AgPO3 (Fd-3m)
functional: DFT (PBE)
formation energy: -1.10 eV/atom

Gd2Co15Ga2 (R-3m)
functional: PBE+U
formation energy: -0.11 eV/atom

Ni4SiGe (P-6m2)
functional: RPBE
formation energy: -0.35 eV/atom

LiCaPb2 (F-43m)
functional: MACE-MPA-0 (machine-learned potential)
formation energy: -0.25 eV/atom